Simulation summary

Nb2W5C7 (P-6m2), B substituting for C (site 2 of 4), 4.76% B by r²SCAN+SOC => density of states N(E) averaged over approximately EF ± 0.4 eV 0.382 states/eV per atom
AgGa2LiS4 (I-4, #82), neutral Ga-site vacancy (site 2 of 2), 32-atom cell, μi = μi(pure element) by MACE-MPA-0+D3(BJ) (machine-learned potential) => E_f 4.96 eV
UNiSb2 (P4/nmm), (101) surface, 7.7 Å film by r2SCAN meta-GGA => density of states N(E) averaged over approximately EF ± 0.2 eV 1.026 states/eV per atom, spin polarisation in the vicinity of the Fermi level 31.28 %, largest atomic spin magnetic moment 2.512 Bohr magnetons
Pd13Si2 (P-1), (100) surface, 9.7 Å film by DFT (PBEsol) => electron work function 4.80 eV
(0 0 1)-oriented Ba2HfO4 surface (I4/mmm, #139), 20.0 Å thick by HSE06@PBE (remark: doubtful: the cell, or its vacuum, may be too small for this result) => computed lowest direct bandgap 4.223 eV
Zn6Se5Te (P3m1) by r2SCAN meta-GGA => unit-cell parameter a 4.052 Å, c-axis length 19.98 Å
AlGa3Mg2O8 (C2/m, #12), neutral Li interstitial, 28-atom cell, μi = μi(pure element) by MACE-MPA-0+D3(BJ) (machine-learned potential) => E_f 0.85 eV
OSc6Sn2 (P-3m1, #164) by r2SCAN meta-GGA => density of states N(E) averaged over approximately EF ± 0.4 eV 1.038 states/eV per atom
BiCaPd, slab model of the (110) surface, ~7 Å thick by HSE06 hybrid DFT => electron work function 3.62 eV
AsPSnZn (I212121, #24), Au at the Zn position, substituted fraction x = 1/8 by DFT (PBEsol) => computed E_gap (HOMO-LUMO) 0.000 eV
AlFe2Zn (I-4m2, #119) by r²SCAN+rVV10 => density of states N(E) averaged over approximately EF ± 0.2 eV 0.530 states/eV per atom, ⟨vF⟩ 4.487 10⁵ m/s, spin polarisation in the vicinity of the Fermi level -49.10 %, largest atomic spin magnetic moment 2.666 Bohr magnetons
AlInZnZr (Pmmm, #47), Ag at the In position, substituted fraction x = 1/8 by BEEF-vdW (remark: doubtful: it includes the strain energy of another functional's geometry) => ΔE_sub -0.18 eV
Ge7Si7C2 (P1), Co substituting for Si (site 2 of 7), 1 in 14 by HSE06 hybrid DFT => computed E_gap (HOMO-LUMO) 0.000 eV
In7AsSb6 (Cm), Cd substituting for In (site 7 of 7), 1 in 21 by HSE06 hybrid DFT => density of states N(E) averaged over approximately EF ± 0.4 eV 0.131 states/eV per atom
NbSe6W2 (Cm, #8) by r2SCAN meta-GGA (remark: doubtful: it includes the strain energy of another functional's geometry) => ΔEf -0.72 eV atom⁻¹
SrAu2Ga2Sn (P-3m1), (11-20) surface, 6.8 Å film by r2SCAN meta-GGA => surface energy γ 0.67 J/m²
In3Sn3Y10 (P-62m, #189) by HSE06 hybrid DFT => density of states N(E) averaged over approximately EF ± 0.4 eV 0.523 states/eV per atom
Pt4SSe6Te (P1, #1), N at the S position, substituted fraction x = 1/4 by rVV10 => density of states N(E) averaged over approximately EF ± 0.4 eV 0.316 states/eV per atom
SeZn (P42/mnm, #136) by r2SCAN meta-GGA => unit-cell parameter a 6.890 Å, c-axis length 4.029 Å
InNiRhZr (F-43m, #216), Cd at the In position, substituted fraction x = 1/8 by r²SCAN+rVV10 => ΔE_sub 0.63 eV
AuGa, slab model of the (10-10) surface, around 10 angstroms thick, outermost gallium swapped out for silicon by HSEsol+SOC => computed band-gap energy 0.00 eV
CTi2 (Fd-3m, #227), B at the C position, 25% B doping by r2SCAN meta-GGA => density of states N(E) averaged over approximately EF ± 0.4 eV 0.571 states/eV per atom
stannite-type Cu2Se4SnZn, Ca at the Sn position, substituted fraction x = 1/4 by DFT (PBEsol) => ΔE_sub -1.49 eV
Zr3S5Te, Br substituting for S (site 1 of 2) in a sheet, 1 in 20 by r2SCAN meta-GGA (remark: doubtful) => electron work function 4.96 eV
CuIr3La4 (Pmm2, #25) by r²SCAN+D3(BJ)-ATM => density of states N(E) averaged over approximately EF ± 0.4 eV 0.538 states/eV per atom
As2CaLaPd2 (P-3m1, #164), neutral As-site vacancy, 24 atoms/cell by r2SCAN meta-GGA (remark: doubtful) => density of states N(E) averaged over approximately EF ± 0.4 eV 0.310 states/eV per atom
(1 1 0)-oriented ordered CdS0.5Se0.5 surface (I41/amd, #141), 7.8 Å thick by r2SCAN meta-GGA => surface energy γ 0.60 J/m²
K2O6RuSc (Fm-3m, #225), Lu at the Sc position, substituted fraction x = 1/4 by AM05 (remark: doubtful: it includes the strain energy of another functional's geometry) => ΔE_sub 0.09 eV
Mn2Se3V (Pm, #6), neutral native Mn interstitial, 24 atoms/cell by r²SCAN+rVV10 => largest atomic spin magnetic moment 4.174 Bohr magnetons
Hf2O8TiV (Pmmm, #47), Sb at the Hf position (site 1 of 2), substituted fraction x = 1/6 by r2SCAN meta-GGA => density of states N(E) averaged over approximately EF ± 0.4 eV 0.164 states/eV per atom, spin polarisation in the vicinity of the Fermi level 86.50 %, total spin moment ms of the cell 4 Bohr magnetons, largest atomic spin magnetic moment 1.191 Bohr magnetons
Ag3Pd2Sn (C2, #5) by r2SCAN meta-GGA => calculated density 10.62 g/cc, mean nearest-neighbour (NN) spacing 2.800 Å, unit-cell parameter a 8.761 Å, unit-cell parameter b 5.105 Å, c-axis length 5.570 Å, β (conventional cell) 124.7 deg
KO6Ru2Sc (Imm2, #44) by BEEF-vdW => net spin moment 0.39 Bohr magnetons per atom